Calculated properties

| crystal | system | functional | remark | result |
|---|---|---|---|---|
| gaseous SiOF | name: fluorooxosilicon | G0W0@ωB97X-D3(BJ)//ωB97X-D3(BJ) | not checked against measurements | binding energy of occupied level 1 (counted from the highest, with levels of like energy grouped) 11.1 eV; binding energy of occupied level 2 (counted from the highest, with levels of like energy grouped) 12.1 eV; binding energy of occupied level 3 (counted from the highest, with levels of like energy grouped) 12.5 eV; binding energy of occupied level 4 (counted from the highest, with levels of like energy grouped) 13.9 eV; binding energy of occupied level 5 (counted from the highest, with levels of like energy grouped) 14.9 eV; binding energy of occupied level 6 (counted from the highest, with levels of like energy grouped) 17.3 eV |
| gaseous BeF2 | name: beryllium difluoride | G0W0@ωB97X-D3(BJ)//ωB97X-D3(BJ) | - | binding energy of occupied level 1 (counted from the highest, with levels of like energy grouped) 15.5 eV |
| gaseous CH3 | name: methyl radical | G0W0@ωB97X-D3(BJ)//ωB97X-D3(BJ) | not checked against measurements | binding energy of occupied level 1 (counted from the highest, with levels of like energy grouped) 9.7 eV; binding energy of occupied level 2 (counted from the highest, with levels of like energy grouped) 15.1 eV; binding energy of occupied level 3 (counted from the highest, with levels of like energy grouped) 15.4 eV; binding energy of occupied level 4 (counted from the highest, with levels of like energy grouped) 21.9 eV; binding energy of occupied level 5 (counted from the highest, with levels of like energy grouped) 23.3 eV |
| gaseous Ni(allyl)2 | name: bis(allyl)nickel | G0W0@ωB97X-D3(BJ)//ωB97X-D3(BJ) | not checked against measurements | binding energy of occupied level 1 (counted from the highest, with levels of like energy grouped) 7.6 eV; binding energy of occupied level 2 (counted from the highest, with levels of like energy grouped) 7.8 eV; binding energy of occupied level 3 (counted from the highest, with levels of like energy grouped) 8.1 eV; binding energy of occupied level 4 (counted from the highest, with levels of like energy grouped) 8.2 eV; binding energy of occupied level 5 (counted from the highest, with levels of like energy grouped) 8.6 eV; binding energy of occupied level 6 (counted from the highest, with levels of like energy grouped) 9.3 eV |
| gaseous Cu(OAc)2 | name: bis(acetato)copper | G0W0@ωB97X-D3(BJ)//ωB97X-D3(BJ) | not checked against measurements | binding energy of occupied level 1 (counted from the highest, with levels of like energy grouped) 10.0 eV; binding energy of occupied level 2 (counted from the highest, with levels of like energy grouped) 10.9 eV; binding energy of occupied level 3 (counted from the highest, with levels of like energy grouped) 11.2 eV; binding energy of occupied level 4 (counted from the highest, with levels of like energy grouped) 11.4 eV; binding energy of occupied level 5 (counted from the highest, with levels of like energy grouped) 11.6 eV; binding energy of occupied level 6 (counted from the highest, with levels of like energy grouped) 11.9 eV |
| gaseous ZrMeF | name: fluoro(methyl)zirconium | G0W0@ωB97X-D3(BJ)//ωB97X-D3(BJ) | not checked against measurements; a ground state's spin is unsure | binding energy of occupied level 1 (counted from the highest, with levels of like energy grouped) 6.9 eV; binding energy of occupied level 2 (counted from the highest, with levels of like energy grouped) 7.0 eV; binding energy of occupied level 3 (counted from the highest, with levels of like energy grouped) 9.8 eV; binding energy of occupied level 4 (counted from the highest, with levels of like energy grouped) 13.7 eV; binding energy of occupied level 5 (counted from the highest, with levels of like energy grouped) 13.7 eV; binding energy of occupied level 6 (counted from the highest, with levels of like energy grouped) 14.4 eV |
| gaseous Pt(C2H4)(CO)2 | name: dicarbonyl(ethylene)platinum | G0W0@ωB97X-D3(BJ)//ωB97X-D3(BJ) | not checked against measurements | binding energy of occupied level 1 (counted from the highest, with levels of like energy grouped) 9.2 eV; binding energy of occupied level 2 (counted from the highest, with levels of like energy grouped) 9.6 eV; binding energy of occupied level 3 (counted from the highest, with levels of like energy grouped) 9.9 eV; binding energy of occupied level 4 (counted from the highest, with levels of like energy grouped) 10.1 eV; binding energy of occupied level 5 (counted from the highest, with levels of like energy grouped) 11.5 eV; binding energy of occupied level 6 (counted from the highest, with levels of like energy grouped) 13.1 eV |
| gaseous ScCl2(SH) | name: dichloro(sulfanyl)scandium | G0W0@ωB97X-D3(BJ)//ωB97X-D3(BJ) | not checked against measurements | binding energy of occupied level 1 (counted from the highest, with levels of like energy grouped) 10.4 eV; binding energy of occupied level 2 (counted from the highest, with levels of like energy grouped) 11.1 eV; binding energy of occupied level 3 (counted from the highest, with levels of like energy grouped) 11.9 eV; binding energy of occupied level 4 (counted from the highest, with levels of like energy grouped) 12.3 eV; binding energy of occupied level 5 (counted from the highest, with levels of like energy grouped) 12.7 eV; binding energy of occupied level 6 (counted from the highest, with levels of like energy grouped) 13.3 eV |
| gaseous B(NH2)3 | name: triaminoborane | G0W0@ωB97X-D3(BJ)//ωB97X-D3(BJ) | - | binding energy of occupied level 1 (counted from the highest, with levels of like energy grouped) 9.3 eV; binding energy of occupied level 2 (counted from the highest, with levels of like energy grouped) 12.0 eV; binding energy of occupied level 3 (counted from the highest, with levels of like energy grouped) 14.3 eV; binding energy of occupied level 4 (counted from the highest, with levels of like energy grouped) 15.9 eV; binding energy of occupied level 5 (counted from the highest, with levels of like energy grouped) 17.3 eV; binding energy of occupied level 6 (counted from the highest, with levels of like energy grouped) 17.8 eV |
| gaseous TiCl2(OtBu) | name: (tert-butoxo)dichlorotitanium | G0W0@ωB97X-D3(BJ)//ωB97X-D3(BJ) | not checked against measurements | binding energy of occupied level 1 (counted from the highest, with levels of like energy grouped) 8.6 eV; binding energy of occupied level 2 (counted from the highest, with levels of like energy grouped) 11.0 eV; binding energy of occupied level 3 (counted from the highest, with levels of like energy grouped) 11.4 eV; binding energy of occupied level 4 (counted from the highest, with levels of like energy grouped) 11.7 eV; binding energy of occupied level 5 (counted from the highest, with levels of like energy grouped) 11.8 eV; binding energy of occupied level 6 (counted from the highest, with levels of like energy grouped) 11.9 eV |
| gaseous pyridine | - | G0W0@ωB97X-D3(BJ)//ωB97X-D3(BJ) | - | binding energy of occupied level 1 (counted from the highest, with levels of like energy grouped) 9.7 eV; binding energy of occupied level 2 (counted from the highest, with levels of like energy grouped) 9.9 eV; binding energy of occupied level 3 (counted from the highest, with levels of like energy grouped) 10.5 eV; binding energy of occupied level 4 (counted from the highest, with levels of like energy grouped) 13.1 eV; binding energy of occupied level 5 (counted from the highest, with levels of like energy grouped) 13.7 eV; binding energy of occupied level 6 (counted from the highest, with levels of like energy grouped) 14.2 eV |
| gaseous BiI | name: bismuth monoiodide | G0W0@ωB97X-D3(BJ)//ωB97X-D3(BJ) | not checked against measurements | binding energy of occupied level 1 (counted from the highest, with levels of like energy grouped) 8.1 eV; binding energy of occupied level 2 (counted from the highest, with levels of like energy grouped) 9.8 eV; binding energy of occupied level 3 (counted from the highest, with levels of like energy grouped) 10.3 eV; binding energy of occupied level 4 (counted from the highest, with levels of like energy grouped) 10.6 eV; binding energy of occupied level 5 (counted from the highest, with levels of like energy grouped) 10.9 eV; binding energy of occupied level 6 (counted from the highest, with levels of like energy grouped) 16.9 eV |
| gaseous ReO(NH2) | name: amidooxorhenium | G0W0@ωB97X-D3(BJ)//ωB97X-D3(BJ) | not checked against measurements | binding energy of occupied level 1 (counted from the highest, with levels of like energy grouped) 7.5 eV; binding energy of occupied level 2 (counted from the highest, with levels of like energy grouped) 8.6 eV; binding energy of occupied level 3 (counted from the highest, with levels of like energy grouped) 8.9 eV; binding energy of occupied level 4 (counted from the highest, with levels of like energy grouped) 9.2 eV; binding energy of occupied level 5 (counted from the highest, with levels of like energy grouped) 11.2 eV; binding energy of occupied level 6 (counted from the highest, with levels of like energy grouped) 11.7 eV |
| gaseous PbI3 | name: lead triiodide | G0W0@ωB97X-D3(BJ)//ωB97X-D3(BJ) | not checked against measurements | binding energy of occupied level 1 (counted from the highest, with levels of like energy grouped) 8.7 eV; binding energy of occupied level 2 (counted from the highest, with levels of like energy grouped) 9.8 eV; binding energy of occupied level 3 (counted from the highest, with levels of like energy grouped) 10.2 eV; binding energy of occupied level 4 (counted from the highest, with levels of like energy grouped) 10.5 eV; binding energy of occupied level 5 (counted from the highest, with levels of like energy grouped) 10.8 eV; binding energy of occupied level 6 (counted from the highest, with levels of like energy grouped) 11.1 eV |
| gaseous ZnEt2(OH2) | name: aquadiethylzinc | G0W0@ωB97X-D3(BJ)//ωB97X-D3(BJ) | - | binding energy of occupied level 1 (counted from the highest, with levels of like energy grouped) 8.4 eV |
| gaseous Mg(SH)2 | name: bis(sulfanyl)magnesium | G0W0@ωB97X-D3(BJ)//ωB97X-D3(BJ) | - | binding energy of occupied level 1 (counted from the highest, with levels of like energy grouped) 9.8 eV |